According to SCAN, the Al4AsSb3(11-20) surface [R3m] (10.7 Å film) has an electron affinity of 4.4 eV.

At the HSE06 level, the SSeZn2(11-20) surface [P3m1] (7.9 Å film) shows an electron affinity of 3.3 eV.

At the PBE level, the Al2AsGa3P4(100) surface [Imm2] (5.9 Å film) shows an electron affinity of 4.9 eV.

At the r2SCAN level, the hexagonal diamond Sn(0001) surface (7.6 Å film, hydrogen-capped) shows an electron affinity of 4.3 eV.

At the PBE+D3(BJ) level, the (110) face of indium gallium phosphide (InGaP2) [Pmn21] (7.1 Å film) shows an electron affinity of 3.4 eV.

According to HSE03, Te substituting for Cl in a sheet of YLuCl6 (1 in 24) has an electron affinity of 5.4 eV.

At the HSE06+D3(BJ)-ATM level, the (110) surface of chalcopyrite AgGaS2 [I-42d] (8.2 Å film) shows an electron affinity of 4.0 eV.

At the r²SCAN0+D4 level, the (100) surface of K2Na3Cl5 [I4/mmm] (8.4 Å film) shows an electron affinity of 0.8 eV.

According to LDA, the theta-Al2O3(001) surface (10.9 Å film) has an electron affinity of 4.2 eV. In experiments on Al2O3 (phase not stated), the electron affinity is 1.35 eV.

According to PBEsol, the (11-20) face of sodium tantalum niobium oxide (Na2TaNbO6) [R-3] (5.5 Å film) has an electron affinity of 2.6 eV.

According to PBEsol, the (11-20) surface of GaBP2 [P3m1] (7.0 Å film) has an electron affinity of 4.3 eV.

According to PBEsol, the diamond cubic Si(110) surface [Fd-3m] (3.8 Å film, hydrogen-capped) has an electron affinity of 3.0 eV.

According to HSE06@PBE, the (010) face of lithium tantalum niobium oxide (Li2TaNbO6) [Amm2] (13.1 Å film) has an electron affinity of 3.5 eV.

At the PBE level, the (11-20) surface of alpha-LiGaO2 [R-3m] (4.4 Å film) shows an electron affinity of 3.5 eV.

At the HSE06 level, a nanosheet of SSbScSe2 (remark: doubtful) shows an electron affinity of 3.5 eV.

According to PBE+D3(BJ), a nanosheet of matlockite-type BrCaH (3 layers) has an electron affinity of 2.8 eV.